Computed values

Formula & Space group & Method & Result & observed \\
\hline
SnS$_2$ & R-3m, No. 166 & r2SCAN+rVV10 & mean Bader atomic volume of tin 14.4 Å³; mean Bader atomic volume of sulfur 27.6 Å³ & - \\
Zr4AlC2Bi & P-6m2 & r2SCAN meta-GGA & mean Bader atomic volume of zirconium 14.5 Å³; mean Bader atomic volume of aluminum 26.6 Å³; mean Bader atomic volume of carbon 15.1 Å³; mean Bader atomic volume of bismuth 29.7 Å³ & - \\
Au$_2$SiTe$_4$ & I-42m, No. 121 & r2SCAN+rVV10 & bulk modulus 39 GPa & - \\
ZnSO4 & I-4 & r2SCAN shifted to the HSE06 gap & n(0) 1.53; high-frequency relative permittivity 2.36; refractive index at 589 nm 1.55; birefringence in the long-wavelength limit 0.009; refractive-index anisotropy at 589 nm 0.009; Abbe number (ν$_d$) 74 & ZnSO4 (zinkosite, Pnma): refractive index 1.669 (at 589 nm) \\
Ba$_4$SrAg$_5$ & P4/mmm, No. 123 & r2SCAN meta-GGA & interband contribution to ε$_2$ at 3 eV 9.0; interband contribution to ε$_2$ at 5 eV 4.1 & - \\
LaCuZn & Pnma, No. 62 & r2SCAN meta-GGA & formation energy per atom -0.29 eV atom⁻¹ & - \\
LaCuO3 & Pbcm & r2SCAN shifted to the HSE06 gap & calculated E$_{onset}$ − E$_g$ 0.29 eV; E$_{onset}$ (direct absorption, α = 10/μm) 2.90 eV; direct-transition absorption coefficient α(589 nm) 0.00 per μm; limiting efficiency of a 0.5-micrometre-thick solar cell based on the direct absorption spectrum 8.3 % & - \\
Mg3Co4Si4 & I-43m & r2SCAN meta-GGA & unsigned quadrupole coupling constant (QCC) of Co 41.0 MHz; Co NQR frequency ν$_{NQR}$ (highest line) 8.79 MHz; electric field gradient (EFG) V$_{zz}$ at silicon nuclei -7.00 ×10²¹ V/m²; EFG asymmetry parameter η at the Si site 0.00 & - \\